Relaxed structures from a DFT study of interstitial H in amorphous In-Ga-Zn oxide (In:Ga:Zn = 5:1:6)

They can include metastable forms and reference structures, such as a clean host or a free molecule. Learned potentials proposed many of the starting structures, and made any amorphous part.

A periodic cell (Ga6HIn30O90Zn36, charge +1), relaxed in r2SCAN:
163
Lattice="12.7801 0 0 0 12.7801 0 0 0 12.7801" pbc="T T T"
Zn 1.583 2.942 0.003
Zn 1.928 5.955 0.186
H 9.508 7.51 0.224
O 2.188 10.267 0.188
Zn 11.785 1.456 0.256
Zn 9.729 4.005 0.318
O 12.135 9.941 0.343
O 7.241 0.068 0.489
Zn 7.12 6.633 0.63
O 4.186 12.732 0.648
O 5.591 9.531 0.687
In 11.79 6.2 0.809
Zn 4.292 8.128 0.86
O 10.779 12.639 0.972
O 5.348 2.784 1.111
In 8.895 1.03 1.205
Zn 6.866 3.912 1.208
O 0.367 2.296 1.277
In 5.708 11.608 1.369
O 8.429 7.7 1.551
O 8.536 3.028 1.732
O 0.84 5.493 1.718
In 8.562 9.757 1.752
O 10.912 4.528 1.96
Zn 2.42 10.118 2.191
O 6.603 5.58 2.293
O 1.264 8.573 2.31
O 11.283 7.461 2.394
In 12.073 9.368 2.395
Ga 5.015 2.046 2.737
Zn 12.701 3.958 2.72
O 4.307 7.648 2.748
Zn 1.131 1.178 2.753
O 10.233 10.335 2.801
O 4.177 10.673 2.756
O 7.052 10.72 2.845
O 1.81 11.913 3.048
O 3.185 1.589 3.102
Zn 10.686 12.24 3.062
O 5.676 0.361 3.174
Zn 7.997 6.771 3.17
O 9.039 0.501 3.275
In 9.485 3.878 3.394
In 1.553 6.713 3.408
In 5.543 9.213 3.398
O 2.96 5.192 3.505
O 12.32 0.253 3.638
In 4.943 5.772 3.56
In 3.736 12.396 3.866
Zn 7.358 12.432 3.919
O 0.825 2.807 4.017
O 5.084 3.368 4.028
Ga 11.086 6.674 4.024
O 9.389 5.881 4.197
O 12.499 5.532 4.301
O 6.907 7.844 4.293
O 12.355 10.138 4.34
In 2.842 3.334 4.374
Ga 0.648 11.629 4.508
O 7.98 3.105 4.622
O 10.831 2.989 4.774
Zn 12.394 1.577 5.14
Zn 10.553 9.82 5.102
In 9.253 1.618 5.336
O 1.831 7.584 5.286
O 11.152 7.941 5.331
O 5.115 9.714 5.39
O 8.697 10.262 5.362
O 5.275 5.504 5.59
O 1.893 10.374 5.603
Zn 3.306 8.945 5.738
O 7.606 0.196 5.838
In 6.393 3.738 5.766
Zn 0.428 8.941 5.81
O 3.922 12.486 5.91
O 10.399 12.65 5.856
In 7.234 8.935 5.999
In 12.081 4.455 6.089
Zn 8.844 6.072 6.063
O 0.508 12.642 6.082
O 3.095 2.746 6.279
Ga 8.902 11.724 6.396
O 12.438 2.534 6.917
Zn 5.118 11.149 6.853
O 7.586 5.008 7.003
O 1.151 4.809 7.083
O 10.539 5.539 7.097
O 8.703 7.778 7.067
O 11.328 10.02 7.139
Zn 11.756 11.927 7.148
In 4.31 1.36 7.202
Zn 5.363 6.329 7.214
O 3.807 7.641 7.193
In 2.11 11.762 7.203
O 9.152 2.21 7.44
In 1.944 6.674 7.386
O 6.021 2.547 7.513
In 10.899 7.791 7.454
O 0.327 8.04 7.655
O 6.38 9.762 7.691
In 1.621 2.822 7.769
O 3.577 10.444 8.049
In 7.474 1.023 8.101
O 5.635 12.676 8.148
O 2.505 0.795 8.204
Zn 11.044 2.002 8.168
O 8.617 11.803 8.194
In 9.011 4.246 8.307
Zn 4.821 8.803 8.418
O 11.419 0.228 8.768
Zn 7.812 7.545 8.797
O 5.95 6.909 8.901
Zn 12.543 9.578 8.91
O 0.867 11.217 8.932
O 3.455 3.027 9.15
Zn 7.326 10.687 9.076
O 2.639 6.327 9.541
Zn 5.52 3.051 9.632
O 10.579 3.353 9.565
O 10.917 8.332 9.584
O 12.44 5.811 9.653
O 8.811 6.022 9.659
Zn 9.857 12.331 9.663
O 0.675 2.219 9.754
O 7.61 3.483 9.836
Zn 0.232 0.113 9.867
In 2.687 10.203 9.937
Zn 4.894 12.417 9.948
O 7.975 9.052 9.998
O 8.42 0.799 10.092
Zn 2.658 1.46 10.098
Zn 3.023 4.494 10.273
Zn 0.987 7.012 10.357
O 4.464 9.008 10.373
In 12.467 3.918 10.496
In 10.654 6.387 10.524
O 1.088 9.01 10.541
In 4.454 6.892 10.638
O 3.108 12.116 10.603
Zn 9.155 2.491 10.693
O 5.035 4.766 10.663
O 6.351 11.306 10.655
O 5.517 1.392 10.76
In 7.095 5.32 10.763
O 10.712 11.139 10.915
In 9.731 9.324 11.106
Zn 7.103 0.218 11.384
O 1.583 4.453 11.645
In 6.471 9.376 11.569
O 6.362 7.183 11.743
O 0.212 12.725 11.928
O 2.717 1.657 12.034
O 11.185 4.89 11.991
O 10.241 7.56 12.326
O 10.049 2.122 12.4
O 0.446 7.261 12.365
Ga 0.879 9.066 12.429
Zn 4.684 1.633 12.503
O 3.422 6.971 12.487
O 8.369 10.014 12.525
Ga 11.59 11.573 12.462
In 2.361 12.348 12.549
O 7.963 4.929 12.636

A periodic cell (Ga6HIn30O90Zn36, charge +1), relaxed in HSE06:
163
Lattice="12.7801 0 0 0 12.7801 0 0 0 12.7801" pbc="T T T"
Zn 1.943 5.957 0.186
H 9.53 7.525 0.223
O 2.171 10.273 0.21
Zn 11.779 1.443 0.263
Zn 9.739 4.005 0.334
O 12.142 9.946 0.357
O 7.242 0.068 0.487
Zn 7.151 6.629 0.621
O 5.578 9.552 0.645
O 4.182 12.709 0.641
In 11.816 6.192 0.814
Zn 4.32 8.117 0.862
O 10.765 12.639 0.954
O 5.354 2.774 1.124
In 8.886 1.034 1.202
Zn 6.874 3.909 1.234
O 0.371 2.287 1.267
In 5.704 11.598 1.361
O 8.443 7.697 1.552
O 0.855 5.499 1.731
In 8.553 9.747 1.743
O 8.548 3.026 1.75
O 10.919 4.53 1.968
Zn 2.406 10.127 2.209
O 6.593 5.587 2.293
O 11.304 7.441 2.397
O 1.258 8.571 2.358
In 12.066 9.353 2.398
Ga 5.013 2.047 2.748
Zn 12.709 3.954 2.716
O 4.362 7.649 2.747
Zn 1.124 1.176 2.759
O 10.231 10.326 2.76
O 4.182 10.672 2.76
O 7.048 10.719 2.824
Zn 10.684 12.232 3.038
O 3.19 1.59 3.111
O 1.816 11.917 3.079
O 5.668 0.362 3.172
Zn 7.981 6.775 3.174
O 9.045 0.505 3.26
In 9.499 3.874 3.402
In 1.529 6.706 3.434
In 5.544 9.227 3.424
In 4.933 5.762 3.547
O 12.317 0.243 3.637
O 2.955 5.204 3.553
In 3.74 12.397 3.857
Zn 7.364 12.447 3.895
O 0.833 2.804 4.013
O 5.08 3.367 4.039
Ga 11.077 6.666 4.026
O 9.384 5.874 4.191
O 12.488 5.528 4.319
O 6.961 7.918 4.287
O 12.338 10.145 4.327
In 2.842 3.326 4.374
Ga 0.638 11.627 4.517
O 7.99 3.105 4.621
O 10.825 2.989 4.785
Zn 12.391 1.578 5.137
Zn 10.561 9.813 5.128
In 9.251 1.629 5.347
O 1.802 7.579 5.298
O 11.142 7.928 5.337
O 5.094 9.702 5.397
O 8.715 10.279 5.381
O 5.371 5.537 5.549
O 1.864 10.376 5.626
O 7.614 0.209 5.824
In 6.415 3.743 5.763
Zn 0.409 8.944 5.819
Zn 3.28 8.952 5.751
O 3.911 12.494 5.896
O 10.398 12.677 5.874
In 7.268 8.948 6.008
In 12.084 4.46 6.104
Zn 8.861 6.061 6.074
O 0.508 12.645 6.082
O 3.091 2.757 6.279
Ga 8.903 11.751 6.394
Zn 5.104 11.148 6.843
O 12.445 2.547 6.917
O 7.621 4.976 7.005
O 1.143 4.813 7.107
O 10.554 5.539 7.108
O 8.707 7.771 7.074
O 11.347 10.014 7.137
In 4.307 1.362 7.179
Zn 5.316 6.345 7.185
O 3.771 7.627 7.192
In 2.107 11.774 7.2
Zn 11.759 11.934 7.151
In 1.918 6.676 7.391
O 9.146 2.205 7.451
O 6.015 2.538 7.487
In 10.898 7.778 7.459
O 0.31 8.024 7.668
O 6.38 9.764 7.668
In 1.625 2.827 7.768
O 3.564 10.438 8.03
In 7.467 1.025 8.096
O 5.631 12.689 8.132
O 2.516 0.805 8.195
Zn 11.052 2.005 8.168
O 8.607 11.812 8.187
In 9.009 4.235 8.325
Zn 4.825 8.794 8.403
O 11.414 0.23 8.777
Zn 7.805 7.527 8.803
O 5.929 6.935 8.865
Zn 12.541 9.575 8.897
O 0.869 11.217 8.915
O 3.443 3.047 9.148
Zn 7.322 10.68 9.059
Zn 5.511 3.051 9.633
O 10.581 3.358 9.567
O 2.638 6.343 9.551
O 10.894 8.322 9.577
O 12.428 5.825 9.682
O 8.806 6.009 9.678
Zn 9.849 12.329 9.658
O 0.671 2.244 9.75
O 7.608 3.484 9.842
Zn 0.222 0.099 9.874
In 2.687 10.19 9.909
Zn 4.895 12.415 9.936
O 7.969 9.052 9.99
O 8.409 0.798 10.085
Zn 2.659 1.483 10.09
Zn 3.02 4.516 10.271
Zn 0.989 7.022 10.37
O 4.452 9.001 10.355
In 12.467 3.937 10.49
In 10.642 6.391 10.535
O 1.089 9.027 10.545
O 5.049 4.784 10.641
In 4.467 6.898 10.633
O 6.349 11.298 10.639
O 3.106 12.089 10.583
Zn 9.159 2.479 10.689
O 5.503 1.387 10.76
In 7.1 5.302 10.782
O 10.688 11.131 10.926
In 9.715 9.319 11.096
Zn 7.093 0.206 11.377
In 6.475 9.376 11.556
O 1.579 4.445 11.654
O 6.377 7.179 11.73
O 0.209 12.705 11.924
O 2.717 1.627 12.027
O 11.192 4.905 11.999
O 10.248 7.576 12.316
O 10.039 2.128 12.41
O 0.468 7.274 12.384
Ga 0.873 9.083 12.426
Zn 4.685 1.616 12.517
O 3.462 6.942 12.491
O 8.362 9.989 12.522
Ga 11.583 11.563 12.461
In 2.378 12.324 12.518
O 7.961 4.915 12.641
Zn 1.596 2.919 12.774

A periodic cell (Ga6HIn30O90Zn36, charge +1), relaxed in r2SCAN:
163
Lattice="12.7801 0 0 0 12.7801 0 0 0 12.7801" pbc="T T T"
Zn 1.545 2.98 0.017
Zn 8.233 6.973 0.108
Zn 11.778 1.414 0.231
O 2.161 10.303 0.205
Zn 9.785 3.927 0.323
Zn 1.943 5.943 0.266
O 12.11 9.897 0.348
O 7.241 0.014 0.5
In 11.681 6.229 0.744
O 5.576 9.558 0.694
O 4.157 12.753 0.704
Zn 4.576 7.922 0.854
O 10.765 12.593 0.984
In 8.875 0.99 1.225
O 5.363 2.795 1.188
Zn 6.89 3.964 1.201
O 0.333 2.281 1.267
In 5.686 11.623 1.398
O 8.535 2.975 1.702
O 0.743 5.471 1.701
In 8.598 9.874 1.71
O 8.213 7.872 1.76
O 10.835 4.559 1.974
Zn 2.459 10.088 2.184
O 1.287 8.539 2.299
O 11.252 7.47 2.367
In 12.103 9.346 2.398
Zn 1.118 1.179 2.744
Zn 12.597 3.939 2.708
O 6.653 5.191 2.66
Ga 5.025 2.039 2.812
O 4.597 7.536 2.752
O 10.261 10.341 2.844
O 4.185 10.643 2.819
O 7.053 10.731 2.843
Zn 7.828 6.568 3.028
O 1.818 11.895 3.029
O 3.16 1.568 3.119
Zn 10.691 12.279 3.072
O 5.682 0.345 3.242
O 9.015 0.452 3.29
In 9.368 3.864 3.401
In 1.416 6.637 3.416
In 5.61 9.214 3.372
O 2.86 5.139 3.488
In 4.855 5.585 3.549
O 12.337 0.237 3.642
In 3.727 12.387 3.896
O 0.738 2.794 4.001
Ga 10.973 6.661 3.983
H 8.081 8.595 4.046
Zn 7.375 12.343 4.051
O 4.967 3.309 4.161
O 9.298 5.868 4.185
O 12.412 5.555 4.313
O 7.319 8.055 4.311
O 12.393 10.113 4.343
In 2.741 3.279 4.396
Ga 0.668 11.626 4.493
O 7.893 3.023 4.622
O 10.759 3.013 4.772
Zn 10.447 9.84 4.895
Zn 12.29 1.557 5.145
O 1.812 7.535 5.258
O 10.989 7.98 5.25
O 8.547 10.358 5.258
In 9.2 1.599 5.364
O 5.176 9.569 5.404
O 5.351 5.61 5.561
O 1.967 10.366 5.571
Zn 0.493 8.939 5.692
Zn 3.317 8.894 5.717
In 6.38 3.771 5.792
O 7.696 0.114 5.943
O 3.93 12.487 5.95
O 10.472 12.776 5.883
In 11.98 4.469 6.105
Zn 8.805 6.114 6.068
O 0.524 12.593 6.089
In 7.185 9.085 6.178
O 3.003 2.746 6.316
Ga 9.159 11.594 6.491
O 12.382 2.53 6.906
O 10.767 10.255 6.93
Zn 5.067 11.199 6.936
O 7.569 5.025 7.018
O 1.062 4.828 7.106
O 10.481 5.596 7.108
O 8.597 7.819 7.109
Zn 5.246 6.373 7.202
O 3.68 7.657 7.231
In 2.099 11.729 7.225
Zn 11.804 11.923 7.185
In 4.254 1.405 7.262
In 1.808 6.706 7.432
In 10.767 8.028 7.365
O 9.114 2.234 7.464
O 6.006 2.552 7.525
O 0.214 8.214 7.537
In 1.539 2.815 7.788
O 6.262 9.876 7.809
In 7.467 0.956 8.036
O 3.535 10.446 8.114
O 2.435 0.775 8.232
Zn 10.988 1.98 8.156
O 8.617 11.784 8.236
O 5.57 12.732 8.216
In 8.979 4.254 8.316
Zn 4.748 8.794 8.464
O 11.401 0.225 8.796
O 5.858 6.993 8.862
Zn 7.75 7.507 8.868
O 0.781 11.163 8.918
Zn 12.615 9.465 9.11
O 3.468 2.996 9.155
Zn 7.328 10.724 9.159
O 10.578 3.367 9.549
O 10.944 8.389 9.497
Zn 5.558 3.025 9.635
O 2.659 6.32 9.559
O 12.499 5.827 9.65
O 8.774 6.006 9.671
Zn 9.842 12.306 9.703
O 0.666 2.22 9.77
Zn 0.215 0.09 9.877
O 7.609 3.479 9.892
O 7.979 9.062 9.999
In 2.713 10.212 10.025
Zn 4.872 12.463 10.022
O 8.4 0.788 10.09
Zn 2.633 1.471 10.126
Zn 3.05 4.477 10.272
In 10.674 6.376 10.425
O 4.454 8.992 10.444
In 12.466 3.917 10.494
Zn 1.067 6.915 10.5
O 1.145 8.967 10.595
O 3.066 12.143 10.643
Zn 9.176 2.463 10.67
O 5.059 4.764 10.665
In 4.502 6.873 10.669
O 6.314 11.326 10.709
O 5.5 1.42 10.842
In 7.111 5.266 10.874
O 10.723 11.091 10.917
In 9.754 9.255 11.114
Zn 7.095 0.25 11.402
O 1.603 4.478 11.645
In 6.464 9.385 11.587
O 6.506 7.191 11.768
O 0.19 12.707 11.936
O 11.207 4.843 11.963
O 2.692 1.683 12.07
O 10.083 7.412 12.171
O 10.051 2.06 12.382
O 0.466 7.254 12.411
O 3.497 6.871 12.541
Ga 0.898 9.053 12.488
O 8.39 10.01 12.499
Ga 11.578 11.539 12.466
Zn 4.655 1.671 12.576
In 2.333 12.386 12.601
O 8.082 4.98 12.711

A periodic cell (Ga6HIn30O90Zn36, charge +1), relaxed in HSE06:
163
Lattice="12.7801 0 0 0 12.7801 0 0 0 12.7801" pbc="T T T"
Zn 1.562 2.957 0.004
Zn 8.245 6.982 0.104
Zn 11.768 1.406 0.239
O 2.138 10.312 0.231
Zn 9.788 3.94 0.335
Zn 1.968 5.946 0.264
O 12.114 9.905 0.361
O 7.245 0.016 0.498
In 11.718 6.216 0.75
O 5.572 9.57 0.666
O 4.16 12.726 0.687
Zn 4.621 7.902 0.865
O 10.752 12.596 0.969
In 8.862 1.005 1.224
O 5.375 2.78 1.189
Zn 6.894 3.973 1.228
O 0.34 2.272 1.254
In 5.687 11.613 1.391
O 8.545 2.985 1.723
O 0.769 5.481 1.715
In 8.586 9.854 1.711
O 8.228 7.859 1.768
O 10.852 4.556 1.98
Zn 2.443 10.098 2.205
O 11.269 7.45 2.364
O 1.278 8.539 2.353
In 12.095 9.329 2.4
Zn 1.115 1.178 2.749
Zn 12.62 3.939 2.7
O 6.62 5.218 2.655
Ga 5.029 2.043 2.814
O 4.625 7.546 2.767
O 10.253 10.328 2.826
O 4.185 10.65 2.823
O 7.045 10.721 2.833
Zn 7.822 6.57 3.045
Zn 10.688 12.274 3.049
O 3.171 1.573 3.121
O 1.825 11.906 3.063
O 5.676 0.346 3.234
O 9.018 0.459 3.272
In 9.397 3.854 3.411
In 1.414 6.634 3.438
In 5.595 9.231 3.397
O 2.868 5.151 3.533
O 12.332 0.232 3.64
In 4.853 5.6 3.577
In 3.732 12.397 3.888
O 0.759 2.794 3.994
Ga 10.972 6.654 3.982
H 8.065 8.615 4.048
Zn 7.378 12.366 4.026
O 4.976 3.3 4.169
O 9.303 5.855 4.179
O 12.41 5.557 4.33
O 7.311 8.071 4.313
O 12.382 10.118 4.329
In 2.757 3.274 4.395
Ga 0.656 11.627 4.5
O 7.915 3.029 4.631
O 10.764 3.006 4.782
Zn 10.442 9.838 4.891
Zn 12.3 1.57 5.136
O 10.979 7.974 5.248
O 1.794 7.532 5.273
O 8.542 10.352 5.267
In 9.204 1.605 5.38
O 5.171 9.558 5.415
O 5.371 5.59 5.572
O 1.94 10.366 5.593
Zn 0.476 8.94 5.687
Zn 3.296 8.908 5.744
In 6.398 3.762 5.792
O 7.702 0.123 5.931
O 3.921 12.492 5.937
O 10.458 12.775 5.88
In 11.988 4.479 6.12
Zn 8.825 6.099 6.078
O 0.52 12.596 6.09
In 7.191 9.082 6.179
O 2.995 2.74 6.312
Ga 9.146 11.601 6.481
O 12.393 2.547 6.904
O 10.765 10.254 6.924
Zn 5.057 11.198 6.933
O 7.594 4.996 7.013
O 1.058 4.837 7.131
O 10.491 5.585 7.112
O 8.593 7.814 7.105
In 4.252 1.403 7.244
Zn 5.201 6.362 7.206
O 3.657 7.645 7.236
In 2.093 11.743 7.222
Zn 11.791 11.933 7.176
In 1.788 6.713 7.425
In 10.753 8.046 7.359
O 9.113 2.226 7.475
O 6.002 2.536 7.506
O 0.198 8.203 7.535
In 1.546 2.824 7.786
O 6.262 9.87 7.793
In 7.464 0.951 8.026
O 3.519 10.436 8.088
O 2.447 0.782 8.227
Zn 11.003 1.992 8.16
O 8.609 11.786 8.224
O 5.569 12.736 8.2
In 8.976 4.245 8.327
Zn 4.755 8.786 8.456
O 11.399 0.23 8.797
O 5.849 6.999 8.85
Zn 7.746 7.497 8.87
O 0.781 11.158 8.899
Zn 12.613 9.455 9.098
Zn 7.322 10.717 9.143
O 3.461 3.018 9.15
O 10.925 8.391 9.483
Zn 5.555 3.028 9.639
O 10.58 3.374 9.553
O 2.662 6.337 9.569
O 12.488 5.846 9.677
O 8.775 5.998 9.678
Zn 9.838 12.305 9.69
O 0.664 2.255 9.761
Zn 0.203 0.065 9.881
O 7.609 3.488 9.898
O 7.974 9.064 9.994
In 2.712 10.196 9.99
Zn 4.875 12.458 10.01
O 8.394 0.786 10.081
Zn 2.631 1.496 10.114
Zn 3.053 4.499 10.271
In 10.665 6.386 10.429
O 4.442 8.988 10.428
In 12.465 3.94 10.488
Zn 1.072 6.924 10.512
O 1.142 8.986 10.596
O 3.064 12.11 10.62
Zn 9.176 2.454 10.665
O 5.075 4.78 10.655
In 4.515 6.88 10.67
O 6.315 11.318 10.697
O 5.492 1.412 10.836
In 7.117 5.263 10.886
O 10.697 11.087 10.93
In 9.738 9.255 11.104
Zn 7.089 0.238 11.395
In 6.467 9.389 11.579
O 1.605 4.473 11.655
O 6.517 7.198 11.752
O 0.186 12.69 11.928
O 11.22 4.859 11.969
O 2.695 1.651 12.059
O 10.089 7.427 12.154
O 10.037 2.074 12.395
O 0.491 7.268 12.43
O 3.54 6.851 12.547
Ga 0.89 9.073 12.482
O 8.385 9.979 12.506
Ga 11.57 11.533 12.467
Zn 4.662 1.651 12.583
In 2.353 12.361 12.565
O 8.081 4.984 12.713
